Computed values

| formula | symmetry | case | functional | result |
|---|---|---|---|---|
| Sn3S3Se2Te | P3m1 | -1.6% (0001) biaxial strain | rev-vdW-DF2 | elastic strain energy 5.142 meV per atom; average in-plane stress (tensile positive) -1.888 GPa |
| Ga2S3 (gallium sulfide) | Cm | +0.8% uniaxial deformation along [001] | r2SCAN meta-GGA | elastic strain energy 0.133 meV per atom; stress along the uniaxial loading direction (positive for tension) 0.327 GPa |
| SnSb3 (tin antimonide) | R-3m | -2% uniaxial deformation along [11-20] | SevenNet-l3i5 (machine-learned potential) | elastic strain energy 1.445 meV per atom; stress along the uniaxial loading direction (positive for tension) -0.719 GPa |
| Sc3S4 (scandium sulfide) | C2/m | -0.75% (010) biaxial strain | PET-OMat-S (machine-learned potential) | elastic strain energy 1.042 meV per atom; average in-plane stress (tensile positive) -1.102 GPa |
| kesterite-type Cu2ZnSnSe4 | - | -1% uniaxial deformation along [100] | r2SCAN meta-GGA | elastic strain energy 0.356 meV per atom; stress along the uniaxial loading direction (positive for tension) -0.461 GPa |
| CaCd2P2 (calcium cadmium phosphide) | P-3m1 | +1% (0001) biaxial strain | PET-MAD-S 1.6 (machine-learned potential) | elastic strain energy 1.839 meV per atom; average in-plane stress (tensile positive) 1.289 GPa |
| intermetallic Sc2Ru3Co | R-3m | +2% uniaxial deformation along [0001] | DFT (PBEsol) | elastic strain energy 4.353 meV per atom; stress along the uniaxial loading direction (positive for tension) 4.635 GPa |
| wurtzite InN | - | shear strain of +3.38% between the [1-100] and [11-20] directions | PBEsol+D3(BJ) | elastic strain energy 2.805 meV per atom; shear stress τ 1.779 GPa |